Computed values

According to r2SCAN+U, NaFeO2 [P63mc] has a formation enthalpy of -1.76 eV atom⁻¹. In experiments on NaFeO2 (orthorhombic, Pna21), the formation enthalpy is -698.3 kJ/mol (298 K).

At the DFT (r2SCAN) level, Eu2Ta5O9 [P4/mmm] (remark: the magnetic order is undecided) shows a net magnetic moment μ of 0.86 μ_B/atom.